Q: What does r²SCAN+rVV10 give for P<sub>2</sub>SnZn (space group R-3m)?
A: The formation enthalpy is -0.13 eV/atom.
As measured, P2SnZn (I-42d) has a formation enthalpy of -86.6 kJ/mol.

Task: estimate the r²SCAN+rVV10 result for ordered MgTe<sub>0.5</sub>Se<sub>0.5</sub> (space group P6<sub>3</sub>/mmc).
Answer: net spin moment 0.00 μB/atom

Q: What does r²SCAN give for Al<sub>3</sub>O<sub>7</sub>P (space group R3m)?
A: The theoretical density is 3.34 g/cm3 and the crystal binding energy relative to isolated atoms is 6.14 eV/atom.

Q: What does r²SCAN give for HfO<sub>8</sub>Si<sub>2</sub>Th (space group I-4m2)?
A: The mean atomic volume is 12.1 Å^3/atom.

Q: What does r²SCAN give for Cu<sub>3</sub>Se (space group I-43d)?
A: The mean atomic volume is 14.7 Å^3/atom.

Task: estimate the RPBE result for the (0001) surface of Ag<sub>4</sub>Li<sub>4</sub>PtSn<sub>3</sub> (space group P3m1) (slab: large).
Answer: hydrogen adsorption energy calculated with the RPBE functional -0.18 eV, sulfur adsorption energy calculated with the RPBE functional -1.14 eV and RPBE adsorption energy difference E<sub>ads</sub>(H) − E<sub>ads</sub>(S) 0.96 eV

Q: What does r²SCAN+rVV10 give for BaCO<sub>3</sub>·H<sub>2</sub>O (space group Ama2)?
A: The theoretical density is 3.65 g/cm3, the E<sub>compound</sub> − E<sub>competing</sub> phases is 59 meV/atom and the crystal binding energy relative to isolated atoms is 5.15 eV/atom.

Task: estimate the r²SCANh result for Be<sub>3</sub>N<sub>3</sub>Ta (space group P-6m2).
Answer: theoretical minimum direct band gap 2.49 eV, theoretical SOC-corrected band gap 2.09 eV, theoretical density 7.56 g/cm3 and E<sub>compound</sub> − E<sub>competing</sub> phases 38 meV/atom

Task: estimate the r²SCAN+rVV10 result for the (111) surface of B<sub>2</sub>CsIr<sub>2</sub> (space group Fddd).
Answer: E<sub>vac</sub> − E<sub>F</sub> 2.33 eV

Q: What does r²SCAN give for BLiO<sub>5</sub>Te (space group C2/c)?
A: The net spin moment is 0.00 μB/atom.

Task: estimate the r²SCAN result for Be4ZrN4 (space group P2/c).
Answer: shear modulus 127 GPa and modulus of elasticity in tension 318 GPa

Task: estimate the r²SCAN result for the (001) surface of As<sub>4</sub>Ba<sub>3</sub>Cu<sub>6</sub>Mg<sub>6</sub>P<sub>8</sub>Sr<sub>6</sub> (space group C2/m).
Answer: surface energy σ 0.72 J/m^2

Task: estimate the r²SCAN result for Rh4GeAs3 (space group Pm).
Answer: mean atomic volume 15.4 Å^3/atom

Q: What does GGA-PBEsol give for AlGeNi (space group F-43m)?
A: The net spin moment is 0.00 μB/atom.

Q: What does a learned potential, on slabs that it relaxed and DFT didn't give for CuF<sub>6</sub>Li<sub>3</sub> (space group Ia-3)?
A: The average surface energy of the equilibrium crystal shape from slabs relaxed with a machine-learned potential rather than DFT is 0.64 J/m^2, the area fraction of the dominant facet family in the Wulff shape (MLIP-relaxed slabs, no DFT relaxation) is 33 %, the Wulff shape flatness (MLIP-relaxed slabs, no DFT relaxation) is 1, the elongation of the Wulff construction from slabs optimized with a machine learning interatomic potential but not with DFT is 1 and the Wulff particle sphericity Ψ (surface slabs relaxed by a machine-learning force field, not DFT) is 0.97.

Task: estimate the r²SCAN+U result for orthorhombic NdNiO<sub>3</sub>.
Answer: bulk elastic modulus 168 GPa

Task: estimate the r²SCAN+rVV10 result for the (0001) surface of AuK<sub>2</sub> (space group P6<sub>3</sub>/mmc).
Answer: surface energy σ 0.17 J/m^2

Q: What does r²SCAN give for GaO<sub>2</sub>Tl (space group R32)?
A: The shear modulus is 23 GPa and the modulus of elasticity in tension is 62 GPa.

Q: What does HSEsol give for MgZn2Se3 (space group Cmc21)?
A: The formation enthalpy is -1.04 eV/atom.

Q: What does r²SCAN give for Cu in dilute solid solution in CN<sub>2</sub>SrZr<sub>2</sub> (space group R-3m)?
A: The E<sub>sol</sub>(Cu) is 2.32 eV, the solution energy of Cu at the solubility limit is 2.47 eV, the Cu-induced volume change per dopant atom is 11.2 Å3 and the ΔH<sub>sol</sub>(saturation) − ΔH<sub>sol</sub>(elemental reference) is 0.15 eV.

Task: estimate the r²SCAN result for AuBiO<sub>2</sub> (space group Pnma).
Answer: formation enthalpy -0.79 eV/atom

Task: estimate the r²SCAN+U result for Mg<sub>13</sub>Ni<sub>4</sub>O<sub>18</sub>V (space group C2/m).
Answer: bulk elastic modulus 177 GPa

Task: estimate the r²SCAN result for Al<sub>7</sub>Co<sub>8</sub> (space group P-3m1) (remark: the magnetic order is undecided).
Answer: largest local moment 2.24 Bohr magnetons, magnetic polarization J 0.25 T, magnitude of the spin polarization at the Fermi level 38 % and E(lowest non-FM order) − E(FM) 0.0 meV per magnetic atom

Q: What does HSE give for Al2HfO5 (space group Cmcm)?
A: The theoretical minimum direct band gap is 6.84 eV, the theoretical SOC-corrected band gap is 6.84 eV, the theoretical density is 5.87 g/cm3 and the E<sub>compound</sub> − E<sub>competing</sub> phases is 85 meV/atom.